Calculated properties

HSE gives a near-interface V_Si at Al₂O₃/4H-SiC(0001) (4H-SiC(0001) Si face against Al₂O₃, interface 1, 5.9 Å into the 4H-SiC, 4 C nearest neighbours) (remark: one site in one model; the defect moves or rebonds away from this site; this method missed its lab check) an A_iso(C-13) at the site of maximum spin density, q = 0 of 62.5 MHz. HSE predicts that a Si vacancy near the interface of SiO2 on 4H-SiC(1-100) (5.6 Å into the 4H-SiC from interface 2, at a site bonded to 4 C) (remark: one site in one model; this method missed its lab check) has an A_iso(C-13) at the site of maximum spin density, q = -3 of 132.5 MHz. HSE predicts that C replacing O, plus added H, near the interface of an amorphous HfO₂ layer on amorphous InGa₃Zn₂O₈ (at a depth of 6.8 Å in amorphous InGa₃Zn₂O₈ from interface 2) (remark: one site in one model; this method missed its lab check) has an A_iso(C-13) at the site of maximum spin density, q = 0 of 82.5 MHz.